At the LDA level, Rh3Co7 in P3m1 (+1% biaxial strain in the (0001) plane) shows a magnetic moment per atom of 1.20 μB per atom.
According to r2SCAN, LaO2TeTi in P4/mmm (remark: doubtful) has a magnetic moment per atom of 0.11 μB per atom.